Computed values

r2SCAN+rVV10 predicts that the band of the Si-O stretch of OH bonded to Hf and Si (one mode per cell) at the reacting site after the step Hf-O-H* + SiMe3(NMe2) → Hf-O-SiMe3* + HNMe2 (earlier: HfCl4 binds at O-H and loses Cl as HCl, then H2O replaces the grafted group's Cl with OH, releasing HCl (three times)) on α-cristobalite SiO2(101) with 4.9 single silanols per nm² (1.6 nm² cell) (remark: such values missed their lab check in r2SCAN+rVV10; the product may have lower forms) has a harmonic frequency of 855 1/cm and a harmonic frequency ω of the deuterated analog (D for H) of 857 1/cm.

rev-vdW-DF2 gives an ordered monolayer of the phosphonic acid C12H27O3P (R-PO(OH)2 → RPO3H* + H*, R = dodecyl, H* on a surface anion) on adsorbate-free rutile-type SnO₂(110) (molecular coverage 2.33 nm⁻², 1 per periodic cell) (remark: this kind of calculation missed its lab check; sensitive to the slab's thickness; protons moved, so the layer isn't quite the equation's product) an adlayer thickness from the outermost atom of the uncoated surface to that of the adsorbates, disregarding hydrogen of 8.2 angstrom.

r2SCAN molecular dynamics gives the recoil ejection of HfBr3 from the surface of non-crystalline HfO₂ bearing 6.7 OH nm⁻², then with Br in place of OH at 6.7 nm⁻² (10.58 eV recoil along the outward surface normal applied to HfBr₃ as a unit, bridging ligands included, 2 Hf-O and 1 Br-Hf surface bonds, Hf 2.07 Å beneath the topmost atom, 1.19 nm² supercell, T = 0 K, single MD trajectory) (remark: a learned potential made the glass) a ΔPE at 236.04 fs of 6.83 eV and a ΔPE at 281.03 fs of 6.59 eV.

ωB97X-D3(BJ) predicts that the gas-phase silylation ScCp2Cl + SiH4 → Sc(SiH3)CpCl + CpH has a singlet TS entropy relative to isolated reactants (T = 298 K, p = 1 bar) of -158.8 J/(mol K) and a ZPE correction to the singlet barrier height measured from the isolated reactants of 5.0 kJ/mol.